DFT results

| Compound | Space group | Method | Volume [Å³ per atom] |
|---|---|---|---|
| VHfTaSe6 | R3 | rev-vdW-DF2 | 22 |
| Mn2FeCoNi2 | P3m1 | PBEsol | 11 |